- Bi2MgSe4 (space group R-3m, No. 166): r2SCAN + SOC (remark: The undoped crystal's own electrons and holes change the coefficient by 10 μV/K or more up to 10¹⁸ per cm³ at 600 K and up to 10¹⁹ at 900 K, and the second set's often at heavier doping and lower temperature too. Those values, of which some even have their sign reversed, hang on the gap, and on giving electrons and holes the same relaxation time. r2SCAN usually makes a gap too narrow. HSE06 gives these bands a gap of 0.51 eV) Seebeck coefficient S_a of the undoped material at 300 K -374 μV/K, Seebeck coefficient S_a of the undoped material at 600 K -217 μV/K, Seebeck coefficient S_a of the undoped material at 900 K -153 μV/K, Seebeck coefficient S_c of the undoped material at 300 K 163 μV/K, Seebeck coefficient S_c of the undoped material at 600 K 138 μV/K, Seebeck coefficient S_c of the undoped material at 900 K 137 μV/K